Computed values

compound; symmetry; theory; result
Mg2Pt5In; #55; r2SCAN; states at Fermi level with spin-orbit coupling 0.36 per eV per atom
Sc2GaTe; #63; r2SCAN; states at Fermi level with spin-orbit coupling 0.69 per eV per atom
Y2Pt3Si5; #72; r2SCAN; "states at Fermi level with spin-orbit coupling 0.23 per eV per atom; cohesive energy with spin-orbit coupling 5.70 eV/atom"
La4PdSn; #11; r2SCAN; states at Fermi level with spin-orbit coupling 1.04 per eV per atom
Ba2AlSbAs; #11; r2SCAN+rVV10; states at Fermi level with spin-orbit coupling 0.36 per eV per atom
Mn6FeSnN2; #123; r2SCAN; states at Fermi level with spin-orbit coupling 0.36 per eV per atom
Ir4ZnAl3; #166; r2SCAN; "states at Fermi level with spin-orbit coupling 0.14 per eV per atom; cohesive energy with spin-orbit coupling 5.59 eV/atom"
V12IrSn3; Pmmm; r2SCAN; states at Fermi level with spin-orbit coupling 0.88 per eV per atom
NiPt3; #47; r2SCAN; "states at Fermi level with spin-orbit coupling 1.15 per eV per atom; cohesive energy with spin-orbit coupling 5.05 eV/atom"
TaMo6; #148; r2SCAN; states at Fermi level with spin-orbit coupling 0.49 per eV per atom
ScTa2Fe3; #123; r2SCAN; "states at Fermi level with spin-orbit coupling 0.50 per eV per atom; cohesive energy with spin-orbit coupling 5.53 eV/atom"
Pd2Pt5Si3; #36; r2SCAN; states at Fermi level with spin-orbit coupling 0.38 per eV per atom
AcCuPu2N4; #63; r2SCAN; states at Fermi level with spin-orbit coupling 0.14 per eV per atom
ScPd8Sn2; #71; r2SCAN; states at Fermi level with spin-orbit coupling 0.33 per eV per atom
Hf3Pd12Ga; #123; r2SCAN; states at Fermi level with spin-orbit coupling 0.13 per eV per atom
YbHg3; #194; r2SCAN; states at Fermi level with spin-orbit coupling 0.83 per eV per atom
Pt4In; #87; r2SCAN; states at Fermi level with spin-orbit coupling 0.70 per eV per atom
Mg2HfZn9; #166; r2SCAN; "states at Fermi level with spin-orbit coupling 0.35 per eV per atom; cohesive energy with spin-orbit coupling 2.01 eV/atom"
In6Ga3Sn; #155; r2SCAN; states at Fermi level with spin-orbit coupling 0.37 per eV per atom
Ta3Ru5B2; #127; r2SCAN; "states at Fermi level with spin-orbit coupling 0.12 per eV per atom; cohesive energy with spin-orbit coupling 7.13 eV/atom"
CsCuMn2I8; P-3; r2SCAN+U+rVV10; states at Fermi level with spin-orbit coupling 0.41 per eV per atom
Au3As; #59; r2SCAN; states at Fermi level with spin-orbit coupling 0.24 per eV per atom
La2Sc2Bi2P; #139; r2SCAN+rVV10; states at Fermi level with spin-orbit coupling 0.79 per eV per atom
CaRhIrSi2; #119; r2SCAN; "states at Fermi level with spin-orbit coupling 0.26 per eV per atom; cohesive energy with spin-orbit coupling 5.63 eV/atom"
YAu6Zn6; #191; r2SCAN; states at Fermi level with spin-orbit coupling 0.25 per eV per atom
Tl2Fe2USe4; C2/m; r2SCAN; states at Fermi level with spin-orbit coupling 0.25 per eV per atom
Co3Sn7; #229; r2SCAN; states at Fermi level with spin-orbit coupling 0.33 per eV per atom
LaAgAu; #187; r2SCAN; states at Fermi level with spin-orbit coupling 0.74 per eV per atom
BaMg6Sn6; #71; r2SCAN; states at Fermi level with spin-orbit coupling 0.45 per eV per atom
KZnSnTe3; P21/m; r2SCAN+rVV10; states at Fermi level with spin-orbit coupling 0.32 per eV per atom
Ti2IrZn2; #65; r2SCAN; "states at Fermi level with spin-orbit coupling 0.57 per eV per atom; cohesive energy with spin-orbit coupling 4.20 eV/atom"
Ca2Pt2Bi3; #12; r2SCAN+rVV10; states at Fermi level with spin-orbit coupling 0.52 per eV per atom